Computed values

| Formula | Symmetry | Method | Remark | Formation energy [eV/atom] |
|---|---|---|---|---|
| tetragonal SiTa8 | I4/mmm | mBEEF | - | -0.06 |
| monoclinic CsCu2H3O10S2 | C2/m | SevenNet-0 (machine-learned potential) | - | -1.24 |
| trigonal HfSTaTe3 | P3m1 | r²SCAN+D3(BJ) | - | -0.82 |
| tetragonal Mo2O8PbSr | I-4 | revTPSS | doubtful: it includes the strain energy of another functional's geometry | -2.11 |
| NbSn | R-3m | r²SCAN | - | 0.12 |
| orthorhombic Ag2CuSnTe4 | Aem2 | GGA-PBEsol | - | -0.07 |
| monoclinic Ag2HgSSnTe3 | Cc | HSE | - | -0.25 |
| monoclinic CdCs2Se3SnTe | P21 | r²SCAN | - | -0.96 |
| Tl2MnSiSe4 | I-42m | LDA | doubtful: it includes the strain energy of another functional's geometry | -0.32 |
| orthorhombic Ag13In3 | Amm2 | r²SCAN | - | -0.03 |
| CoPtAgCu | Pmm2 | GGA-PBEsol | - | 0.16 |
| V6SnGe | Pm-3 | GGA-PBEsol | - | -0.24 |